Calculated properties

We ran r2SCAN on rhombohedral Sr$_4$NiRe$_2$O$_{12}$ (space group R$\bar{3}$m) and found that its enthalpy of formation is -2.46 eV atom⁻¹. When orthorhombic SrPd$_5$Sn$_3$ (space group Pnma) is calculated with r2SCAN, the enthalpy of formation is -0.65 eV atom⁻¹. We ran r2SCAN on tetragonal Sr$_7$PbBi$_2$O$_2$ (space group I4/mmm) (spin-paired calculation) and found that its enthalpy of formation is -1.69 eV atom⁻¹. We ran r2SCAN on monoclinic NiRhTe$_4$ (space group C2/m) and found that its enthalpy of formation is -0.34 eV atom⁻¹. We ran r2SCAN on cubic Cs$_2$NaInF$_6$ (space group Fm$\bar{3}$m) and found that its enthalpy of formation is -3.02 eV atom⁻¹. We ran r2SCAN+rVV10 on monoclinic V$_3$WO$_4$(PO$_4$)$_4$ (space group P2) and found that its enthalpy of formation is -2.45 eV atom⁻¹. When tetragonal Sc$_4$O$_5$ (space group I4/m) is calculated with r2SCAN, the enthalpy of formation is -3.48 eV atom⁻¹. When hexagonal KNbS$_2$ (space group P6$_3$/mmc) is calculated with r2SCANh, the enthalpy of formation is -1.42 eV atom⁻¹. We ran r2SCAN+rVV10 on rhombohedral SrSn$_3$Se$_4$ (space group R3m) and found that its enthalpy of formation is -0.93 eV atom⁻¹. We ran r2SCAN on tetragonal SmHf$_2$Rh$_3$ (space group P4/mmm) and found that its enthalpy of formation is -0.89 eV atom⁻¹. When Sc6CoTe2 (space group P-62m) is calculated with r2SCAN, the enthalpy of formation is -0.69 eV atom⁻¹. When hexagonal Tm$_3$Mg$_3$ZnGa$_2$ (space group P$\bar{6}$2m) is calculated with r2SCAN, the enthalpy of formation is -0.49 eV atom⁻¹. We ran r2SCAN on L12 NiPt3 (space group Pm-3m) and found that its enthalpy of formation is -0.09 eV atom⁻¹. We ran r2SCAN on monoclinic Ca$_2$TaN$_3$ (space group C2/c) and found that its enthalpy of formation is -1.40 eV atom⁻¹. We ran r2SCAN on BeAl2SiP4 (space group I-42m) and found that its enthalpy of formation is -0.57 eV atom⁻¹. We ran r2SCAN on monoclinic Hf$_3$N$_2$ (space group C2/m) and found that its enthalpy of formation is -1.53 eV atom⁻¹.